DFT results

Formula  Space group  Method  Average volume per atom [A^3/atom]
Sr4MgAsP7  Cm  PET-OMAD-S (machine-learned potential)  24
RbCo2P2  I4/mmm  vdW-DF3-opt1  18